Simulation summary

Re1 S1 Se1, nanosheet, with the lattice vectors of WSSe; PBEsol; density of states N(E) averaged over approximately EF ± 0.2 eV 1.103 states/eV per atom
SrPbHf2O6 (P4/nbm); MACE-MPA-0 (machine-learned potential); maximum phonon frequency at Γ (simulation cell) 776.7 cm^-1; energy difference ΔE with respect to the I-42m ordered configuration 1.329 meV atom⁻¹